DFT results

Pb2SrBa7Te10 (space group Amm2) | PET-MAD-S 1.6 (machine-learned potential) (remark: doubtful: the cell and its end members may not have kept one structure) | energy of mixing from Sr4PbTe5 and Ba4PbTe5 in the I4/mmm structure 6.046 meV/atom